DFT results

Within r2SCAN meta-GGA, PbIn2O4 in Fd-3m is found to have a net magnetic moment μ of 0.00 μB/atom. monoclinic LiInHfZrS6 in C2/c, #15 was studied in r2SCAN+rVV10, where its enthalpy of formation equals -1.49 eV per atom. As measured, MnTh2N3 (Immm) has a density of 10.796 g/cm³ (U2CrN3 type, X-ray density, X-ray diffraction). orthorhombic MnTh2N3 in Immm, #71 was studied in r2SCAN+rVV10, where its ρ equals 10.85 g/cm3, its atomisation energy per atom equals 6.73 eV per atom and its DOS(E_F) equals 0.243 per eV per atom. Within r2SCAN+rVV10, phase II CsNO3(11-22) surface is found to have an E_surf of 0.27 J m-2. Within r2SCAN meta-GGA, triclinic Zr4Ta9C11 in P-1, #2 is found to have a ρ of 11.72 g/cm3, a decomposition energy ΔE_d (compound minus competing phases) of 5 meV/atom, an atomisation energy per atom of 8.25 eV per atom and a DOS(E_F) of 0.25 per eV per atom. MoGaAl in Amm2 was studied in r2SCAN+rVV10, where its bulk modulus B_0 equals 165 GPa. triclinic La5Al3Ti3O18 in P-1, #2 was studied in HSE06 hybrid DFT, where its net magnetic moment μ equals 0.00 μB/atom. monoclinic PdIn2O4 in P21/c, #14 was studied in r2SCAN+rVV10, where its enthalpy of formation equals -1.47 eV per atom. orthorhombic CoPd5 in Cmmm, #65 was studied in r2SCAN meta-GGA, where its elongation ratio of the Wulff shape equals 1, its flatness of the Wulff polyhedron equals 1.05, its Wulff-averaged surface energy equals 1.62 J m-2, its energy of formation of a 5 nm nanocrystal equals 0.171 eV per atom and its sphericity of the equilibrium crystal shape equals 0.93. Within r2SCAN meta-GGA, cubic TiIr4Ga3 in Im-3m, #229 (remark: the magnetic order is undecided) is found to have a net magnetic moment μ of 0.06 μB/atom. monoclinic Gd8O11(O2) in P2/m, #10 was studied in HSE06 hybrid DFT, where its computed band gap equals 5.06 eV. Within r2SCAN meta-GGA, HfTaNbC3 in C2/m is found to have a bulk modulus B_0 of 299 GPa.